RbKPb2S3 in Cm, no. 8
functional: DFT-r2SCAN
theoretical density: 4.515 g/cm3
average nearest-neighbor distance ⟨d_NN⟩: 2.823 Å
length of lattice vector a: 14.24 Å
unit-cell parameter b: 4.381 Å
unit-cell parameter c: 7.644 Å
angle β between the conventional lattice vectors a and c: 101.5 deg

Al2In in Pmmn
functional: DFT-PBEsol
theoretical density: 4.731 g/cm3
average nearest-neighbor distance ⟨d_NN⟩: 2.875 Å
length of lattice vector a: 2.976 Å
unit-cell parameter b: 4.753 Å
unit-cell parameter c: 8.376 Å
mean first-shell distance at the Al site: 3.059 Å

W2Se3Te in P-6m2, no. 187
functional: rVV10
theoretical density: 8.966 g/cm3
average nearest-neighbor distance ⟨d_NN⟩: 2.624 Å
length of lattice vector a: 3.409 Å
unit-cell parameter c: 26.94 Å
average W-site bond length (6 nearest neighbors): 2.624 Å

Cu4SnAs10 in R3m, no. 160
functional: DFT-r2SCAN
theoretical density: 5.586 g/cm3
average nearest-neighbor distance ⟨d_NN⟩: 2.376 Å
length of lattice vector a: 7.797 Å
unit-cell parameter c: 19.01 Å
mean first-shell distance at the As site: 2.396 Å

Cs2CuAuBr6 in I4/mmm, no. 139
functional: DFT-HSE06
theoretical density: 4.752 g/cm3
average nearest-neighbor distance ⟨d_NN⟩: 2.703 Å
length of lattice vector a: 7.793 Å
unit-cell parameter c: 11.57 Å

ZrAuCuSn in Pmmm, no. 47
functional: DFT-r2SCAN
theoretical density: 10.64 g/cm3
average nearest-neighbor distance ⟨d_NN⟩: 2.944 Å
length of lattice vector a: 4.131 Å
unit-cell parameter b: 4.195 Å
unit-cell parameter c: 4.238 Å
average Cu-site bond length (12 nearest neighbors): 2.961 Å

Cr3Si in Pm-3n, -1.2% biaxial strain in the (001) plane
functional: DFT-r2SCAN
theoretical density: 6.922 g/cm3
average nearest-neighbor distance ⟨d_NN⟩: 2.288 Å
minimum first-shell distance around Si: 2.474 Å
distance from silicon to the furthest atom in its first coordination sphere: 2.511 Å
relative change in the (001) interplanar spacing: 0.634 %
experimental value: unstrained Cr3Si (A15, Pm-3n): density 6.53 g/cm³

SrCaCuGa in R3m, no. 160
functional: DFT-r2SCAN
theoretical density: 3.513 g/cm3
average nearest-neighbor distance ⟨d_NN⟩: 2.831 Å
length of lattice vector a: 4.335 Å
unit-cell parameter c: 22.74 Å
average Cu-site bond length (3 nearest neighbors): 2.503 Å

Sr2Mg5Ga3 in Amm2
functional: DFT-r2SCAN
theoretical density: 3.304 g/cm3
average nearest-neighbor distance ⟨d_NN⟩: 2.837 Å
length of lattice vector a: 6.574 Å
unit-cell parameter b: 6.542 Å
unit-cell parameter c: 11.83 Å
average bond length from Ga to its 4 closest atoms: 2.745 Å

BaCaHf2O6 in Imm2, no. 44
functional: DFT-r2SCAN
theoretical density: 7.617 g/cm3
average nearest-neighbor distance ⟨d_NN⟩: 2.165 Å
length of lattice vector a: 5.835 Å
unit-cell parameter b: 8.135 Å
unit-cell parameter c: 5.790 Å
average Ba-site bond length (5 nearest neighbors): 2.730 Å

LiZrPtIn in F-43m, no. 216, +2% biaxial strain in the (001) plane
functional: DFT-r2SCAN
theoretical density: 9.652 g/cm3
average nearest-neighbor distance ⟨d_NN⟩: 2.837 Å
minimum first-shell distance around In: 2.837 Å
distance from indium to the furthest atom in its first coordination sphere: 2.837 Å
relative change in the (001) interplanar spacing: -2.066 %

BeZn3Te4 in Pm, no. 6
functional: DFT-r2SCAN
theoretical density: 5.493 g/cm3
average nearest-neighbor distance ⟨d_NN⟩: 2.553 Å
length of lattice vector a: 6.974 Å
unit-cell parameter b: 4.229 Å
unit-cell parameter c: 7.335 Å
angle β between the conventional lattice vectors a and c: 90.04 deg

Ba2Au2AsP in Amm2, no. 38
functional: DFT-r2SCAN
theoretical density: 8.028 g/cm3
average nearest-neighbor distance ⟨d_NN⟩: 2.878 Å
average bond length from Au to its 3 closest atoms: 2.601 Å

Ti2TaPb in P4/mmm, no. 123
functional: DFT-r2SCAN
theoretical density: 10.74 g/cm3
average nearest-neighbor distance ⟨d_NN⟩: 2.870 Å
length of lattice vector a: 3.448 Å
unit-cell parameter c: 6.296 Å
average Pb-site bond length (10 nearest neighbors): 3.006 Å

HfZn5 in Cmmm
functional: DFT-r2SCAN
theoretical density: 9.108 g/cm3
average nearest-neighbor distance ⟨d_NN⟩: 2.662 Å
length of lattice vector a: 3.990 Å
unit-cell parameter b: 11.29 Å
unit-cell parameter c: 4.092 Å
average Zn-site bond length (12 nearest neighbors): 2.788 Å

ZnCdSn2P3As in P1
functional: DFT-r2SCAN
theoretical density: 4.904 g/cm3
average nearest-neighbor distance ⟨d_NN⟩: 2.458 Å
length of lattice vector a: 5.824 Å
unit-cell parameter b: 5.843 Å
unit-cell parameter c: 7.106 Å
average Sn-site bond length (4 nearest neighbors): 2.550 Å

Ga5P2AsBi2 in C2
functional: DFT-r2SCAN
theoretical density: 6.050 g/cm3
average nearest-neighbor distance ⟨d_NN⟩: 2.454 Å
length of lattice vector a: 13.01 Å
unit-cell parameter b: 5.841 Å
unit-cell parameter c: 9.199 Å
angle β between the conventional lattice vectors a and c: 134.8 deg

HfSn2 in I4/mmm, no. 139
functional: DFT-r2SCAN
theoretical density: 10.20 g/cm3
average nearest-neighbor distance ⟨d_NN⟩: 3.074 Å
length of lattice vector a: 3.740 Å
unit-cell parameter c: 9.679 Å
average Hf-site bond length (10 nearest neighbors): 3.114 Å

Hf2Nb2PdIn in Pm, no. 6
functional: DFT-PBEsol
theoretical density: 11.42 g/cm3
average nearest-neighbor distance ⟨d_NN⟩: 2.856 Å
average bond length from Nb to its 14 closest atoms: 3.095 Å
average bond length from Hf to its 14 closest atoms: 3.095 Å

ZnCu2GeTeSe3 in Cm, no. 8
functional: DFT-r2SCAN
theoretical density: 5.666 g/cm3
average nearest-neighbor distance ⟨d_NN⟩: 2.429 Å
length of lattice vector a: 8.084 Å
unit-cell parameter b: 8.019 Å
unit-cell parameter c: 6.959 Å
angle β between the conventional lattice vectors a and c: 125.1 deg

Rb3K2AgO2Te in P-4m2, no. 115
functional: DFT-r2SCAN
theoretical density: 3.414 g/cm3
average nearest-neighbor distance ⟨d_NN⟩: 2.626 Å
length of lattice vector a: 5.526 Å
unit-cell parameter c: 9.588 Å
average bond length from Rb to its 2 closest atoms: 2.779 Å
average bond length from K to its 2 closest atoms: 2.782 Å

VZrCN in P4/nmm, no. 129
functional: DFT-PBEsol
theoretical density: 6.608 g/cm3
average nearest-neighbor distance ⟨d_NN⟩: 2.067 Å
length of lattice vector a: 3.087 Å
unit-cell parameter c: 8.870 Å
average Zr-site bond length (6 nearest neighbors): 2.219 Å

CrNi5 in Cmmm
functional: DFT-PBEsol
theoretical density: 9.133 g/cm3
average nearest-neighbor distance ⟨d_NN⟩: 2.433 Å
length of lattice vector a: 3.469 Å
unit-cell parameter b: 10.39 Å
unit-cell parameter c: 3.484 Å
average Cr-site bond length (12 nearest neighbors): 2.445 Å

LiZn2AlSe4 in I-42m, no. 121
functional: DFT-HSE06
theoretical density: 4.325 g/cm3
average nearest-neighbor distance ⟨d_NN⟩: 2.431 Å
length of lattice vector a: 5.758 Å
unit-cell parameter c: 11.13 Å
average Al-site bond length (4 nearest neighbors): 2.395 Å